Simulation summary

## cubic BAs in F-43m, +2.25% biaxial strain in the (001) plane
revPBE results
theoretical energy gap: 0.7 eV
experiment: unstrained BAs (zincblende, F-43m): band gap = 1.82 eV

## NbMo2 in I4/mmm
r2SCAN results
mean atomic volume: 16 Å³/atom